Calculations on C on O's site near the interface of amorphous SiO2 on amorphous InGaZnO4 (1.2 Å into the amorphous SiO2 from interface 1) with HSE06 (remark: one site in one model; one charge is only metastable; a nearby site is lower; a lower state of another sort isn't counted; includes a wider rearrangement of the stack; an unsure charge correction; this method missed its lab check) yield a +4/+3 trap level above the valence band edge of amorphous InGaZnO4 of 4.00 eV.
Calculations on C on O's site with added H near the interface of amorphous Al2O3 on amorphous InGaZnO4 (1.2 Å into the amorphous InGaZnO4 from interface 1) with TASK (remark: one site in one model; the passivant doesn't stay bonded at the defect; includes a wider rearrangement of the stack; an unsure charge correction; its depth differs with its charge; the same calculation in HSE06 missed its lab check) yield a +7/+5 trap level above the valence band edge of amorphous InGaZnO4 of 1.07 eV.
Calculations on extra O atom at an interstitial site near the amorphous HfO2/amorphous InGaZnO4 interface (5.9 Å into the amorphous InGaZnO4 from interface 2, bonded to 1 In + 1 O + 1 Zn at charge 0, bonded to 1 Ga + 1 In + 1 Zn at charge -2) with r2SCAN (remark: one site in one model; a metastable level in HSE06; the glass itself may hold the carrier; its depth differs with its charge; the same calculation in HSE06 missed its lab check) yield a 0/-1 trap level above the valence band edge of amorphous InGaZnO4 of 1.15 eV and a -1/-2 trap level above the valence band edge of amorphous InGaZnO4 of 0.68 eV.